[PBEsol ΔSCF on r²SCAN+rVV10 geometries] amorphous HfO2 with 6.7 OH groups/nm², surface Hf atom (bonded to 6 O, and to S of the adsorbate; 3.3 Å below the adsorbate-free surface's top heavy atom) beside intact adsorbed MeSH, θ = 0.84 nm⁻² (remark: its lab check passed, but had no case like this; one small patch, and a learned potential made the glass; less sure for a transition metal in a compound): core-level Hf 4f7/2 binding-energy shift (relative to the substrate's own line) = 0.19 eV